Computed values

Compound; Space group; Case; Functional; Remark; Energy of cleavage [J m⁻²]
Hf2ZrS6; P-31m, No. 162; isolated sheet, 1 layer; SevenNet-0+D3(BJ) (machine-learned potential); -; 0.42
ZrSn3Se8; P-3m1; sheet, 2 layers; PBE+D3(BJ); -; 0.41
ZrSnS2Se2; Pm; sheet, 3 layers; PET-OMAD-S+D3(BJ) (machine-learned potential); -; 0.62
MoSeTe; R3m, No. 160; isolated sheet, 2 layers; PBE+D3(BJ); -; 0.64
bulk Janus 3R-MoSSe; -; isolated sheet, 4 layers; PBE+D3(BJ); -; 0.65
In2GaTe4; P3m1; sheet, 1 layer; DFT-LDA; -; 0.31
Janus SnSSe; P3m1, No. 156; isolated sheet, 3 layers; PET-OMat-S+D3(BJ) (machine-learned potential); -; 0.36
ordered SnS1.5Se0.5; Pm, No. 6; isolated sheet, 2 layers; PBE+D3(BJ); -; 0.33
boron nitride (BN); P-6m2, No. 187; isolated sheet, 1 layer; r2SCAN+rVV10; -; 0.36
HfSSe; P2/m, No. 10; isolated sheet, 3 layers; r2SCAN+D3(BJ); -; 0.34
rhombohedral graphite (C); R-3m; sheet, 1 layer; non-SCC DFTB+LJ (tight binding); doubtful: it includes the strain energy of another functional's geometry; 0.54
Zr2Se3S; Cm; sheet, 1 layer; DFT-LDA; -; 0.25
4H-SnS2; P63mc; sheet, 5 layers; MACE-MPA-0+D3(BJ) (machine-learned potential); -; 0.38
rhombohedral moly disulfide; -; isolated sheet, 4 layers; PET-OMat-S+D3(BJ) (machine-learned potential); -; 0.50
InGaTe2; P63mc; sheet, 1 layer; r2SCAN+D3(BJ)-ATM; -; 0.20
indium(II) selenide (InSe); R3m, No. 160; isolated sheet, 1 layer; DFT-LDA; -; 0.17
2H-TaS2; P63/mmc; sheet, 1 layer; r2SCAN+D3(BJ); -; 0.45
vanadium(IV) selenide (VSe2); P-3m1, No. 164; isolated sheet, 1 layer; PBE+D3(BJ); -; 0.60
tetradymite-type Bi2Te2Se; -; isolated sheet, 3 layers; vdW-DF2; -; 0.25
ordered FeS0.5Se0.5; P4mm, No. 99; isolated sheet, 3 layers; rev-vdW-DF2; doubtful; 0.41
AuH4CoO4; P-1, No. 2; isolated sheet, 2 layers; r2SCAN+rVV10; doubtful: the cells may differ in a second way, such as a distortion that only some of them made, so their differences needn't come from the stated change; -0.32
ordered GaSe0.5S0.5; P3m1, No. 156; isolated sheet, 1 layer; PBE+D3(BJ); -; 0.29
TiSeTe; P3m1; sheet, 3 layers; DFT-LDA; -; 0.28
SnGeBr2I2; P2/m; sheet, 3 layers; r2SCAN+rVV10; -; 0.20
ordered GaTe0.5Se0.5; P-3m1, No. 164; isolated sheet, 1 layer; PBE+D3(BJ); -; 0.31
NbBiCl; P3m1, No. 156; isolated sheet, 1 layer; rev-vdW-DF2; -; 0.29
BiSbSeTe2; C2/m, No. 12; isolated sheet, 1 layer; PET-OMat-S+D3(BJ) (machine-learned potential); -; 0.39
ordered Bi2S1.5Se1.5; C2/m, No. 12; isolated sheet, 1 layer; SevenNet-0+D3(BJ) (machine-learned potential); -; 0.36
TaSTe; R3m, No. 160; isolated sheet, 3 layers; PBE+D3(BJ); -; 0.66
hexagonal GaTe; P63/mmc; sheet, 4 layers; PBE+D3(BJ); -; 0.32
ordered Hf0.5Zr0.5S2; C2/m, No. 12; isolated sheet, 1 layer; PBE+D3(BJ); -; 0.40
diarsenic triselenide (As2Se3); R-3m, No. 166; isolated sheet, 2 layers; PBE+D3(BJ); -; 0.43